DFT results

Within SevenNet-l3i5 (machine-learned potential), CuSrBaO3 (space group Imm2) is found to have a shear modulus (Hill average) of 45.43 GPa, a Young's modulus (Hill average) of 116.3 GPa, a Poisson's ratio (Hill average) of 0.280, a longitudinal speed of sound in a polycrystal of 5.105 km/s, a transverse speed of sound in a polycrystal of 2.822 km/s and an elastic Debye temperature of 369.0 K.